## cubic AsTe (space group No. 225)
phonons alone in PBEsol, at 300 K results
electronic mean free path ℓ at T = 300 K: 6.3 nm

## tetragonal MgBeSi$_{2}$As$_{4}$ (space group No. 82)
phonons at Γ and the response to a field (r²SCAN) results
static relative permittivity supplied to AMSET: 11.1
effective polar optical phonon energy: 49 meV